Formula  Space group  Case  Theory  Remark  Result
reactant complex of the gas-phase oxidative addition Rh(acac) + Cl2 → Rh(acac)Cl2  -  triplet; acac: acetylacetonate  ωB97X-D3(BJ)  a ground state's spin is unsure  molar entropy at 298 K and 1 bar referenced to the isolated reactants -136.4 J/(mol K)
amorphous indium-gallium oxide (3:1 In:Ga)  -  O atom (bonded to 2 In and 1 Ga; 2.50 Å from the defect) at interstitial H (charge -1; as H on metal; nearest metals In at 1.8 Å, In at 2.3 Å, Ga at 2.4 Å, Ga at 2.6 Å and Ga at 2.9 Å)  HSE06 on r2SCAN geometries  such values missed their lab check; a learned potential made the glass; it may ionize in a larger cell; usually not the lowest form at this charge  ¹⁷O quadrupolar coupling constant C_Q 4.67 MHz
the aqueous reaction H2O2 + Hf(OH)3(NH2) → NH3 + Hf(OH)3(OOH)  -  undissociated molecules at 1 mol/L in pure water, no explicit solvent  r2SCAN-D4/SMD//B3LYP-D4  checked against only a few measurements  Gibbs free energy of reaction at 25 °C -79.7 kJ mol⁻¹
unsupported (010) nanosheet of 10 cation layers taken from the θ polymorph of Al2O3 (C2/m)  -  Miller indices referred to a 11.8 × 2.9 × 5.6 Å cell, 6 H2O adsorbed per 64 Å² surface cell on each side  r2SCAN+rVV10  not checked against measurements; sensitive to the arrangement of H  abs(E_vac(top face) − E_vac(bottom face)) 0.00 eV; ΔIP vs. bare film (bulk VBM reference, mean of both surfaces) -2.72 eV
amorphous SiO2 with 4.1 OH per nm²  -  band of the wag of CH2 bonded to C and N (mixed with the umbrella of CH3 bonded to C; 2 modes per cell) at the reacting site before the step O-H* + (O)2Hf(NEtMe)2* → (O)3Hf(NEtMe)* + HNEtMe (earlier: Hf(NEtMe)4 binds at O-H and loses NEtMe as HNEtMe, then the grafted group loses NEtMe as HNEtMe to another O-H), 1.5 nm² cell  DFT-PBEsol  such values missed their lab check in r2SCAN+rVV10; one small patch, and a learned potential made the glass  intensity-weighted ⟨ν̃_harm⟩ 1326 cm⁻¹
amorphous mixed oxide of indium, gallium and zinc in the atomic proportions 1:2:1  -  H atom (of a hydroxyl; nearest O at 0.967 and 2.51 Å; its O has Ga at 1.90 Å (which has 4 O), Ga at 1.95 Å (5 O)) at interstitial H (charge +1; as a hydroxyl; nearest metals Ga at 2.4 Å, Ga at 2.5 Å, Zn at 2.9 Å, In at 3.1 Å and Ga at 3.2 Å)  LAK on r2SCAN geometries  such values missed their lab check, which had only other elements; a learned potential made the glass  C_Q(²H) 0.295 MHz; η_Q 0.08
reaction chd* → cyclo[CH2CHCHCHCHCH]* + H* on Ir(111) precovered with 1.9 hfac per nm²  -  1.61 nm² cell, chd: 1,3-cyclohexadiene, hfac: hexafluoroacetylacetonate  harmonic transition-state theory on r2SCAN+rVV10//rev-vdW-DF2  the same calculation in rev-vdW-DF2 missed its lab check on clean surfaces' barriers; any barrier to entering the layer is left out; may be too fast, as any rise to the separated fragments isn't counted  log10(reaction probability per collision from the gas) at 300 °C, site blocking by the layer ignored 0.0
zinc-blende SiGe  F-43m  P on Ge's site next to interstitial F, an ordered alloy, charge 0, C3v symmetry, local vibrational mode: the 3rd highest of 5, mostly of atoms other than the defect's F and P, 2-fold degenerate  HSE06 at r2SCAN's lattice  -  harmonic frequency calculated in the 64-atom host supercell with one k-point 431 cm⁻¹
the intermediate in the aqueous cleavage of the In-O bond of In(OH)2(H2O)-OZn(OH)(H2O)2 (a cluster model of an oxide of In, Ga, Zn or Sn, such as IGZO or ITO) by H3PO4  -  3 further explicit waters, etchant at 1 mol/L, a path on which the metal first binds the new group; at this point: with the bond whole and a new group other than water on the metal  ωB97M-V/SMD//B3LYP-D4  -  Wiberg bond order (WBO) of the indium–oxygen bond to the leaving group 0.39; intrinsic atomic orbital partial charge on the central indium atom 1.53 e; partial charge on the leaving oxygen from intrinsic atomic orbital analysis -1.03 e
the fourth intermediate in the aqueous cleavage of the Si-O bond of Si(OSiH3)F2-OSiH3 (a cluster model of SiO2) by acid hydrolysis with H3O⁺  -  1 further explicit water, etchant at 1 mol/L, associative path; at this point: adduct  B3LYP-D4/C-PCM  -  Si–O distance to the leaving group 1.629 Å
Si(100)-(2×1) passivated with one F per dimer atom (two per dimer)  -  etch step F(g) → F (on its neighbour Si), with the surface's Si-Si parted (the first reaction of F• near the C-Si back bond of (*Si)2CF2; once the site has reacted with 1 F2; C in place of the reacting Si atom), 1.18 nm² supercell  RPBE//r2SCAN+rVV10  r2SCAN+rVV10 missed its lab check on barriers; a barrierless path may exist; a lower path may exist; another bond may react more easily; its electronic state is in doubt; semilocal DFT tends to lower or remove radicals' barriers; the etchant has already bound at the start; the path was followed in a higher electronic state; the saddle may be that of another motion  reaction barrier with respect to the path's starting point 0.34 eV; energy of the transition state relative to the isolated reactants -2.56 eV
La,Sc-codoped polar orthorhombic (Pca2_1) ZrO2 with La on 6.25% and Sc on 6.25% of the cation sites and compensating vacancies on 3.12% of the O sites  -  relaxed lattice parameters and positions (zero stress), one Zr28La2Sc2O62 SQS, no configurational averaging  hybrid DFT (HSE06)  not checked against measurements; a more distorted form of the stress-free polar phase is lower  calculated band gap E_g (counting any defect levels) 5.02 eV
hydrogenated amorphous carbon with 36 atomic percent hydrogen (simulated as C96H54)  -  reaction C=C + HBr → C(Br)-CH of one molecule with one C=C bond, at one 1.34 Å bond picked as typical, with the attacked C bonded to 1 H and 2 C, and the double bond's other C to 3 C at angles of 114° and 123° to the bond  r2SCAN+rVV10  barely checked against measurements; the glass is a bond-switching model; probably about 0.2 eV too low, to judge by coupled cluster on molecules; the highest of 2 saddles  E_TS (vs. free gas + empty glass) 1.59 eV
Sn diffusion along the coincidence interface of Cu(111) with C-terminated 3C-SiC(-1-1-1)  -  matched at 13:9 surface cells, rotated by 13.9°, SiC strained by -1.4% and -1.4%  DFT-PBEsol  the same calculation in r2SCAN missed its lab check; an idealized interface  activation energy Q for diffusion parallel to [-101], incl. any defect formation 1.61 eV; activation energy Q for diffusion parallel to [1-21], incl. any defect formation 1.61 eV; activation energy in the easiest direction minus the bulk value -0.16 eV; difference between grain-boundary and bulk activation energies plus segregation energy (lowest-barrier direction) -0.41 eV
β-gallium oxide  C2/m, No. 12  Be-on-Ga substitution complexed with an O vacancy, charge +1, at a 4-fold site of Ga and a 3-fold site of O, Cs symmetry, local vibrational mode: the highest of 2  PBEsol at r2SCAN's lattice  its lab check passed, but had no case like this  harmonic frequency ω 929 cm⁻¹
amorphous mixed oxide of indium, gallium and zinc in the atomic proportions 1:4:1  -  Zn atom (bonded to 4 O and 1 H; to 5 O without the defect; 1.76 Å from the defect) at an O vacancy holding one H (charge +1; as H on metal; the missing O was bonded to 1 In, 2 Ga and 1 Zn; nearest metals Ga at 1.8 Å, Zn at 2.1 Å, Ga at 2.3 Å, In at 2.4 Å and Ga at 3.5 Å)  HSE06 on r2SCAN geometries  such values missed their lab check; a learned potential made the glass  ⁶⁷Zn quadrupolar coupling constant C_Q 21.6 MHz
amorphous indium-zinc oxide (1:5 In:Zn)  -  O atom (neighbours Zn at 1.95 Å (which has 5 O), Zn at 1.99 Å (4 O), Zn at 2.02 Å (4 O), In at 2.08 Å (4 O); 2.54 Å from the defect) at interstitial H (charge -1; as H on metal; nearest metals Zn at 1.7 Å, In at 1.9 Å, In at 2.8 Å, Zn at 2.8 Å and Zn at 2.9 Å)  HSE06 ΔSCF on r2SCAN geometries  not checked against measurements; a learned potential made the glass; usually not the lowest form at this charge; without the cell's charged background, about 0.2 eV higher per unit of positive charge  O 1s core-level binding energy shift relative to the O average in the defect-free film -0.35 eV
baddeleyite (zirconia)  -  Ti-on-Zr substitution, charge -1, spin 1/2, about C1 symmetry, nucleus: Zr with 7 O at 2.08 to 2.27 Å, 3.45 Å from the atom with the most spin  PBEsol on HSE06 geometries  not checked against measurements  e²qQ/h (⁹¹Zr) -18.7 MHz
wurtzite aluminum nitride  -  C-on-N substitution complexed with a Ge-on-Al substitution, charge 0, Cs symmetry, atom: the defect's C, with 1 Ge and 3 Al as neighbours  RPBE at r2SCAN's lattice  -  Einstein wavenumber ν̃_E in the stiffest direction with the remaining atoms held fixed 807 cm⁻¹
amorphous gallium-zinc oxide (5:1 Ga:Zn)  -  O atom (bonded to 2 Ga and 1 Zn; to 3 Ga and 1 Zn without the defect; 3.84 Å from the defect) at an O vacancy with one H 2.8 Å away (charge -1; as H on metal; the missing O was bonded to 3 Ga; the metals nearest to the vacant site are Ga at 1.5 Å, Ga at 1.6 Å, Ga at 2.3 Å, Ga at 2.9 Å and Ga at 3.1 Å)  LAK on r2SCAN geometries  such values missed their lab check; a learned potential made the glass; metals trap two of the electrons  ¹⁷O quadrupolar coupling constant C_Q 4.99 MHz
a single Zn adatom on Os(0001)  -  -  transition-state theory on r2SCAN+rVV10  this method missed its lab check on barriers; only a scale, as the barrier is under 3 kT  single-path hopping rate in the most favourable direction at 400 °C 2e+11 s⁻¹
zinc-blende GaP  F-43m  O on P's site next to Si on Ga's site, charge 0, Cs symmetry  DFT (r2SCAN)  -  Si-O bond distance at the defect in the 64-site cell with one k-point 1.622 Å; net spin magnetic moment 0 μB
elementary step H2O* + I* → HI* + OH* on Co/Si-terminated CoSi2(110)  -  -  rev-vdW-DF2  this method missed its lab check  activation barrier with respect to the separately adsorbed reactants 0.59 eV
gaseous ZnH(NEtMe)  -  name: (ethylmethylamido)hydridozinc  binary-encounter-Bethe (BEB) theory on G0W0 levels//ωB97X-D3(BJ)  not checked against measurements  electron energy at the ionization cross section maximum 79 eV